monoclinic TiIrRh (P2/c) was studied in HSE06 hybrid DFT (remark: doubtful: it includes the strain energy of another functional's geometry), where its formation energy per atom equals -0.9 eV per atom.
A Bi-on-Ge substitution in tetragonal Mo₃Ge₂Si₄ (I4/mmm) (x_Bi = 25%) was studied in r2SCAN meta-GGA, where its density of states N(E) averaged over approximately E_F ± 0.4 eV equals 0.197 states/eV per atom.